{"compound": "AlB3NP3", "space_group": "Pm", "method": "DFT (r2SCAN)", "mean radius of the first coordination shell around the aluminum site [Å]": 1.862}
{"compound": "MnFe7", "space_group": "Fm-3m", "method": "DFT (r2SCAN)", "volume per atom [Å³ per atom]": 12.5}
{"compound": "NbLaSrBaO6", "space_group": "Cm", "method": "DFT (PBEsol)", "calculated band-gap energy [eV]": 3.26}
{"compound": "LiGdMg2", "space_group": "I4/mmm", "method": "PBEsol+SOC", "DOS near EF (about ±0.4 eV) [states/eV per atom]": 1.368, "largest atomic spin magnetic moment [Bohr magnetons]": 6.919, "largest magnitude of the atomic orbital moment μL [Bohr magnetons]": 0.107}
{"compound": "SnCd2SeTe2", "space_group": "Immm", "system": "constrained to the Pb2SnSeTe2 lattice", "method": "DFT (PBEsol)", "DOS near EF (about ±0.2 eV) [states/eV per atom]": 0.278}
{"compound": "AlNi2Mg", "space_group": "P4/mmm", "method": "DFT (r2SCAN)", "Debye temperature ΘD from the average sound velocity [K]": 453.9}
{"compound": "ZnCoFe", "space_group": "P63/mmc", "method": "TM", "net magnetization [Bohr magnetons per atom]": 1.24}
{"compound": "Sn2CdPbS4", "space_group": "Imma", "method": "DFT (r2SCAN)", "volume per atom [Å³ per atom]": 24.1}